Relaxed structures from a DFT study of B on Si's site at the perfect screw dislocation in SiC (F-43m)

They can include metastable forms and reference structures, such as a clean host or a free molecule. Learned potentials proposed many of the starting structures, and made any amorphous part.

The defect in the dipole's cell (BC288Si287, charge -1), relaxed in r2SCAN:
576
Lattice="16.3671 -15.1168 1.5399 15.8743 15.1168 -1.5401 0 0 12.3218" pbc="T T T"
Si 23.153 7.862 -0.743
C 10.639 7.192 -0.566
C 21.361 7.266 -0.584
Si 10.641 5.309 -0.516
Si 12.42 7.833 -0.463
Si 19.55 10.422 -0.459
C 14.235 4.708 -0.379
C 19.582 4.756 -0.432
Si 16.012 5.356 -0.373
C 15.999 7.244 -0.408
Si 17.779 7.889 -0.437
C 12.417 9.716 -0.436
C 17.769 9.779 -0.397
Si 14.19 10.366 -0.365
Si 14.266 2.821 -0.268
C 14.171 12.251 -0.255
Si 15.932 12.909 -0.223
Si 17.893 0.338 -0.034
Si 31.335 0.305 0.018
C 15.877 14.795 -0.028
C 10.925 -0.392 0.051
Si 4.421 0.369 0.068
Si 23.141 0.399 0.059
C 19.773 -2.808 0.309
Si 10.878 -2.282 0.298
C 4.373 2.249 0.298
Si 27.676 2.773 0.326
Si 21.551 -2.147 0.375
C 25.907 2.107 0.417
C 9.128 -2.992 0.525
Si 6.146 2.871 0.504
Si 9.094 -4.822 0.603
C 6.142 4.757 0.583
C 23.397 -5.341 0.667
Si 24.057 5.328 0.703
C 24.063 7.223 0.742
C 7.284 -5.367 0.843
Si 7.936 5.345 0.816
C 7.941 7.233 0.771
Si 25.179 -4.727 0.908
C 22.262 4.758 0.937
Si 9.734 7.838 0.927
C 25.156 -2.808 0.981
Si 22.273 2.877 1.032
Si 20.464 7.9 0.991
C 20.46 9.794 1.036
Si 5.421 -2.138 1.145
C 8.271 -0.462 1.123
C 9.805 2.145 1.077
C 11.551 4.686 1.069
Si 13.331 5.328 1.135
Si 18.688 5.379 1.116
C 13.321 7.214 1.096
C 18.679 7.268 1.087
Si 15.099 7.861 1.132
Si 11.513 10.348 1.089
C 3.649 -2.801 1.201
Si 26.943 -2.246 1.21
C 20.495 2.248 1.222
Si 11.577 2.797 1.181
C 16.909 4.736 1.177
C 15.089 9.747 1.167
Si 16.864 10.396 1.169
C 15.166 2.194 1.31
Si 16.936 2.847 1.286
C 16.836 12.283 1.282
C 26.842 -0.376 1.457
C 18.783 -0.288 1.549
Si 1.748 0.339 1.549
Si 9.949 0.266 1.464
Si 15.234 0.307 1.515
Si 28.638 0.277 1.546
Si 20.549 0.361 1.486
C 13.477 -0.35 1.56
C 5.317 -0.256 1.577
C 15.408 -12.923 1.748
Si 13.522 -2.236 1.75
Si 17.172 -12.267 1.772
C 17.089 -2.83 1.769
Si 18.862 -2.167 1.786
C 28.597 2.16 1.811
Si 3.473 2.877 1.841
C 17.153 -10.38 1.879
Si 13.569 -9.798 1.918
Si 18.928 -9.731 1.941
Si 15.344 -7.257 1.92
C 15.337 -5.37 1.884
Si 17.114 -4.716 1.882
C 11.756 -2.89 1.854
C 11.788 -10.447 1.984
C 13.565 -7.908 1.956
C 18.924 -7.844 1.967
C 20.705 -5.314 2.015
Si 11.764 -4.776 1.959
C 22.497 -2.789 2.039
Si 8.181 -2.251 2.011
Si 9.981 -7.294 2.124
Si 20.707 -7.201 2.064
C 9.985 -5.412 2.123
Si 22.495 -4.679 2.143
Si 6.997 0.445 2.106
C 7.052 2.31 2.097
Si 24.94 2.754 2.108
C 24.965 4.668 2.168
Si 23.155 7.871 2.335
Si 6.377 -4.7 2.446
C 8.857 4.7 2.43
C 26.102 -5.4 2.464
C 6.385 -2.796 2.539
C 23.164 2.159 2.514
Si 8.859 2.808 2.495
Si 21.366 5.379 2.507
C 10.634 7.21 2.513
C 21.363 7.269 2.496
Si 24.266 -2.175 2.552
C 19.582 4.758 2.648
Si 10.644 5.32 2.563
Si 12.418 7.84 2.617
Si 17.778 7.886 2.643
C 12.41 9.725 2.644
Si 19.549 10.416 2.621
C 27.872 -2.887 2.732
B 23.073 0.483 2.654
C 14.231 4.703 2.702
Si 16.01 5.353 2.707
C 15.998 7.241 2.672
C 17.768 9.775 2.682
Si 14.186 10.37 2.715
Si 2.727 -2.177 2.807
Si 29.633 -2.236 2.84
C 12.482 2.161 2.784
C 17.832 2.226 2.847
Si 14.258 2.815 2.813
Si 19.603 2.87 2.756
C 14.162 12.256 2.825
Si 15.927 12.911 2.859
C 29.587 -0.351 3.032
C 21.551 -0.201 3.023
Si 12.538 0.279 3.048
Si 17.889 0.338 3.046
C 10.733 -0.376 3.136
C 2.629 -0.293 3.056
C 16.135 -0.32 3.082
Si 26.003 0.269 3.12
Si 31.338 0.306 3.08
Si 4.364 0.36 3.141
C 15.864 14.797 3.055
C 18.074 -12.891 3.29
Si 14.494 -12.304 3.322
C 14.422 -2.866 3.305
Si 16.189 -2.205 3.274
C 14.475 -10.413 3.433
Si 16.251 -9.761 3.428
C 18.02 -5.331 3.449
Si 14.44 -4.752 3.415
C 19.786 -2.781 3.388
Si 10.836 -2.253 3.378
Si 21.57 -2.093 3.439
C 24.277 -0.383 3.381
C 4.37 2.251 3.379
Si 27.683 2.789 3.415
C 19.827 -10.356 3.488
C 16.245 -7.872 3.461
Si 12.665 -7.291 3.514
Si 18.026 -7.221 3.49
C 12.665 -5.404 3.485
Si 19.805 -4.676 3.509
C 25.919 2.145 3.526
Si 10.879 -9.825 3.571
Si 21.606 -9.722 3.628
C 10.884 -7.936 3.618
C 21.606 -7.841 3.637
C 9.046 -2.821 3.601
Si 6.135 2.926 3.595
C 23.402 -5.354 3.745
Si 9.065 -4.747 3.68
C 6.137 4.786 3.671
Si 23.398 -7.236 3.795
Si 24.054 5.325 3.774
C 24.061 7.222 3.817
C 7.279 -5.349 3.923
Si 7.94 5.351 3.898
C 7.941 7.237 3.854
Si 25.207 -4.789 3.975
C 25.236 -2.957 4.037
C 22.266 4.734 4.006
Si 9.733 7.841 4.022
Si 22.28 2.828 4.075
C 11.545 4.676 4.149
Si 20.46 7.899 4.069
C 20.453 9.787 4.118
Si 5.423 -2.16 4.223
C 9.786 2.118 4.179
Si 13.329 5.324 4.215
Si 18.686 5.378 4.195
C 13.319 7.212 4.174
C 18.677 7.266 4.167
Si 15.099 7.86 4.211
C 15.089 9.747 4.245
Si 11.511 10.347 4.179
Si 16.865 10.397 4.248
C 3.649 -2.812 4.28
Si 26.984 -2.271 4.282
C 20.493 2.249 4.302
Si 11.567 2.783 4.268
C 16.908 4.735 4.257
C 15.165 2.194 4.387
Si 16.934 2.848 4.364
C 16.839 12.286 4.359
C 27.016 -0.39 4.525
Si 20.575 0.37 4.512
C 13.475 -0.354 4.608
C 5.259 -0.291 4.633
C 18.796 -0.283 4.612
Si 1.746 0.339 4.64
Si 15.228 0.306 4.575
Si 28.716 0.276 4.621
Si 6.979 0.418 4.623
Si 9.903 0.242 4.722
C 15.408 -12.924 4.825
Si 17.172 -12.268 4.85
Si 13.517 -2.24 4.817
C 11.752 -2.896 4.911
C 17.092 -2.828 4.852
Si 18.864 -2.163 4.863
C 28.615 2.161 4.889
Si 3.471 2.876 4.924
C 17.153 -10.381 4.958
Si 13.571 -9.793 4.999
Si 18.928 -9.733 5.02
C 13.567 -7.904 5.038
C 18.923 -7.847 5.047
Si 15.345 -7.255 5.001
C 15.338 -5.368 4.966
Si 11.762 -4.78 5.027
Si 17.116 -4.714 4.963
C 11.794 -10.436 5.068
Si 20.706 -7.208 5.142
C 20.701 -5.323 5.093
C 22.49 -2.815 5.107
C 24.358 -0.444 5.134
Si 9.979 -7.296 5.185
C 9.982 -5.412 5.171
Si 22.489 -4.698 5.215
C 7.042 2.241 5.155
Si 24.951 2.794 5.181
C 24.967 4.692 5.249
Si 8.175 -2.302 5.268
Si 23.153 7.864 5.414
Si 6.367 -4.713 5.534
Si 24.289 -2.271 5.459
C 8.848 4.693 5.509
C 26.097 -5.395 5.57
C 6.367 -2.823 5.641
C 8.264 -0.471 5.608
C 23.157 2.246 5.615
Si 8.839 2.8 5.574
Si 10.641 5.31 5.643
Si 21.364 5.381 5.573
C 10.638 7.194 5.591
C 21.361 7.267 5.571
C 19.581 4.757 5.727
Si 12.42 7.834 5.697
Si 17.78 7.889 5.724
C 12.416 9.718 5.723
Si 19.551 10.422 5.702
C 27.866 -2.89 5.832
Si 19.6 2.87 5.833
C 14.235 4.708 5.782
Si 16.012 5.356 5.788
C 16 7.244 5.753
C 17.769 9.778 5.764
Si 14.189 10.367 5.795
Si 2.732 -2.172 5.886
Si 29.629 -2.237 5.931
C 12.5 2.165 5.866
C 17.829 2.225 5.926
Si 14.266 2.821 5.892
C 14.171 12.252 5.904
Si 15.932 12.91 5.937
Si 26 0.244 6.02
C 29.583 -0.353 6.139
C 2.659 -0.287 6.14
C 21.377 -0.289 6.128
Si 12.621 0.279 6.126
Si 17.882 0.339 6.113
Si 23.093 0.425 6.139
C 15.876 14.795 6.13
C 10.925 -0.392 6.212
C 16.119 -0.319 6.157
Si 31.333 0.305 6.176
Si 4.421 0.369 6.229
C 18.072 -12.891 6.371
Si 14.502 -12.299 6.403
C 14.412 -2.86 6.384
Si 16.182 -2.204 6.352
C 14.479 -10.411 6.512
Si 16.253 -9.761 6.508
C 16.245 -7.874 6.541
C 18.016 -5.34 6.529
Si 14.435 -4.748 6.495
C 19.772 -2.808 6.472
Si 10.878 -2.281 6.459
Si 21.548 -2.152 6.527
C 4.372 2.249 6.459
Si 27.679 2.778 6.485
C 19.826 -10.355 6.57
Si 12.663 -7.283 6.595
Si 18.024 -7.226 6.57
C 12.658 -5.395 6.565
Si 19.797 -4.693 6.59
C 25.902 2.12 6.577
Si 10.882 -9.809 6.651
Si 21.605 -9.715 6.718
C 10.879 -7.915 6.698
C 21.607 -7.835 6.721
C 9.128 -2.992 6.685
Si 6.146 2.87 6.665
C 6.141 4.756 6.744
C 23.399 -5.342 6.827
Si 9.094 -4.821 6.763
Si 23.4 -7.231 6.878
Si 24.061 5.342 6.859
C 7.94 7.231 6.932
C 24.064 7.231 6.902
C 7.284 -5.366 7.003
Si 7.936 5.344 6.977
Si 25.182 -4.73 7.063
C 25.163 -2.811 7.136
C 22.258 4.784 7.09
Si 9.734 7.835 7.087
Si 20.465 7.9 7.15
C 9.805 2.145 7.238
Si 22.259 2.923 7.168
C 11.551 4.686 7.229
C 18.68 7.268 7.247
C 20.46 9.794 7.196
Si 11.513 10.348 7.249
Si 5.421 -2.138 7.306
C 8.272 -0.462 7.284
Si 11.577 2.798 7.341
C 16.91 4.736 7.338
Si 13.331 5.328 7.296
Si 18.689 5.379 7.276
C 13.32 7.215 7.256
Si 15.099 7.861 7.293
C 15.088 9.748 7.328
Si 16.863 10.396 7.33
C 3.649 -2.801 7.362
Si 26.95 -2.246 7.366
C 20.493 2.25 7.383
Si 16.936 2.847 7.448
C 16.835 12.283 7.443
C 15.167 2.194 7.471
C 26.848 -0.371 7.609
Si 9.949 0.267 7.625
Si 20.49 0.358 7.62
C 13.477 -0.35 7.721
C 5.317 -0.257 7.737
C 18.752 -0.293 7.701
Si 1.748 0.338 7.709
Si 15.233 0.307 7.675
Si 28.647 0.279 7.701
C 15.407 -12.924 7.908
Si 17.172 -12.267 7.932
C 17.085 -2.833 7.93
Si 13.522 -2.236 7.91
Si 18.853 -2.175 7.946
C 17.152 -10.38 8.039
C 15.335 -5.371 8.044
Si 17.112 -4.719 8.043
C 11.756 -2.888 8.015
C 28.599 2.162 7.969
Si 3.472 2.876 8.001
C 11.79 -10.442 8.144
Si 13.571 -9.796 8.078
Si 18.928 -9.732 8.101
C 13.565 -7.907 8.116
C 18.924 -7.846 8.128
Si 15.344 -7.258 8.08
Si 11.764 -4.774 8.12
Si 20.707 -7.204 8.225
C 20.705 -5.316 8.177
C 22.505 -2.792 8.211
Si 8.182 -2.251 8.172
Si 9.983 -7.289 8.284
C 9.986 -5.408 8.284
Si 22.497 -4.69 8.305
Si 6.997 0.445 8.267
C 7.052 2.309 8.258
Si 24.977 2.801 8.262
C 24.978 4.695 8.327
Si 23.156 7.875 8.497
C 26.102 -5.404 8.623
Si 6.377 -4.699 8.606
Si 23.117 0.447 8.647
C 8.857 4.699 8.591
C 6.386 -2.795 8.7
Si 24.302 -2.242 8.729
C 23.174 2.311 8.668
Si 8.859 2.807 8.656
Si 10.644 5.32 8.724
Si 21.365 5.388 8.672
C 10.634 7.209 8.675
C 21.363 7.275 8.659
C 19.584 4.759 8.81
C 15.999 7.241 8.833
Si 12.418 7.84 8.778
Si 17.779 7.886 8.804
C 12.409 9.725 8.806
C 17.768 9.774 8.843
Si 19.549 10.416 8.782
C 27.873 -2.887 8.892
C 12.483 2.161 8.946
Si 19.604 2.872 8.923
C 14.232 4.703 8.863
Si 16.01 5.353 8.868
Si 14.185 10.37 8.876
Si 2.726 -2.177 8.968
Si 29.634 -2.235 9
C 17.834 2.226 9.01
Si 14.259 2.815 8.974
C 14.161 12.257 8.987
Si 15.926 12.911 9.02
C 29.591 -0.35 9.191
C 2.628 -0.294 9.217
C 16.132 -0.32 9.245
C 21.439 -0.256 9.184
Si 12.54 0.28 9.21
Si 17.883 0.339 9.213
Si 31.341 0.307 9.239
C 15.864 14.797 9.217
C 10.734 -0.375 9.297
Si 26.065 0.264 9.285
Si 4.363 0.359 9.302
Si 16.187 -2.206 9.436
C 18.074 -12.892 9.45
Si 14.497 -12.303 9.482
C 14.422 -2.865 9.466
Si 10.836 -2.252 9.539
C 4.37 2.25 9.54
C 14.475 -10.413 9.593
C 19.826 -10.357 9.649
Si 16.251 -9.762 9.588
C 16.244 -7.874 9.622
C 12.666 -5.401 9.645
C 18.015 -5.337 9.61
Si 14.44 -4.751 9.576
C 19.771 -2.799 9.551
Si 21.547 -2.133 9.611
C 24.391 -0.465 9.614
Si 27.692 2.792 9.577
Si 10.891 -9.811 9.731
Si 12.668 -7.286 9.675
Si 18.023 -7.225 9.651
Si 19.797 -4.688 9.672
C 25.925 2.142 9.679
Si 21.606 -9.724 9.789
C 10.889 -7.926 9.779
C 21.605 -7.844 9.798
Si 9.065 -4.745 9.841
C 9.047 -2.82 9.762
Si 6.135 2.925 9.756
C 6.137 4.785 9.832
C 23.402 -5.361 9.908
Si 24.057 5.334 9.941
Si 23.397 -7.242 9.957
C 7.941 7.235 10.016
C 24.063 7.226 9.98
C 7.28 -5.347 10.085
Si 25.212 -4.812 10.145
Si 7.939 5.35 10.06
C 25.246 -2.989 10.218
C 22.264 4.751 10.177
Si 9.734 7.836 10.188
Si 20.461 7.898 10.234
C 9.786 2.118 10.34
Si 22.278 2.858 10.271
C 11.545 4.676 10.31
C 13.319 7.212 10.335
C 18.677 7.266 10.329
C 20.453 9.787 10.28
Si 11.511 10.344 10.344
C 3.649 -2.812 10.441
Si 26.992 -2.278 10.45
Si 5.423 -2.16 10.384
Si 11.567 2.782 10.429
C 16.909 4.735 10.418
Si 13.329 5.324 10.376
Si 18.687 5.378 10.358
Si 15.099 7.86 10.372
C 15.089 9.748 10.406
Si 16.865 10.397 10.409
C 15.167 2.194 10.549
C 20.5 2.247 10.466
Si 16.936 2.847 10.528
C 16.839 12.286 10.521
C 27.041 -0.395 10.699
Si 15.231 0.306 10.741
Si 20.568 0.365 10.709
C 13.477 -0.353 10.771
C 5.259 -0.291 10.794
C 18.793 -0.285 10.781
Si 1.746 0.339 10.801
Si 28.731 0.277 10.788
Si 6.979 0.418 10.784
Si 9.903 0.242 10.883
C 15.409 -12.923 10.985
Si 17.173 -12.268 11.011
C 17.089 -2.829 11.013
Si 13.518 -2.239 10.979
Si 18.861 -2.167 11.031
C 17.153 -10.381 11.119
C 15.337 -5.368 11.127
Si 17.114 -4.716 11.125
C 11.752 -2.895 11.072
C 28.619 2.161 11.05
Si 3.471 2.876 11.085
C 11.797 -10.434 11.229
Si 13.574 -9.792 11.161
Si 18.928 -9.734 11.181
C 13.568 -7.903 11.199
C 18.922 -7.849 11.208
Si 15.346 -7.255 11.163
Si 11.763 -4.779 11.188
Si 9.981 -7.293 11.347
Si 20.705 -7.211 11.303
C 9.982 -5.41 11.333
C 20.699 -5.327 11.254
C 22.485 -2.819 11.269
C 24.38 -0.467 11.293
C 7.042 2.241 11.317
Si 22.487 -4.702 11.378
Si 8.175 -2.302 11.429
Si 24.953 2.788 11.353
C 24.969 4.688 11.41
Si 24.293 -2.288 11.636
C 26.099 -5.403 11.739
Si 6.367 -4.713 11.696
Si 8.839 2.799 11.735
C 8.848 4.692 11.67
Si 21.365 5.379 11.748
C 6.367 -2.823 11.803
C 8.264 -0.471 11.769
C 23.17 2.228 11.777
C 27.867 -2.894 12
Si 2.732 -2.171 12.047
C 12.5 2.165 12.027
Si 19.605 2.869 12.002
Si 29.629 -2.238 12.095
C 17.832 2.225 12.089
Si 26 0.234 12.193
C 29.587 -0.354 12.307
C 2.659 -0.287 12.302
C 16.125 -0.318 12.323
C 21.403 -0.289 12.298
Si 12.621 0.279 12.288
C 18.072 -12.891 12.532
C 14.413 -2.86 12.546
Si 16.183 -2.204 12.516
Si 14.504 -12.298 12.564
C 14.48 -10.411 12.674
C 19.826 -10.355 12.731
Si 16.253 -9.761 12.669
C 16.245 -7.874 12.702
Si 18.024 -7.225 12.731
C 12.658 -5.395 12.727
C 18.016 -5.34 12.69
Si 14.436 -4.748 12.657
Si 10.882 -9.81 12.813
Si 12.663 -7.283 12.756
Si 19.797 -4.691 12.751
Si 21.605 -9.715 12.88
C 10.88 -7.916 12.859
C 21.606 -7.835 12.883
Si 23.4 -7.23 13.04
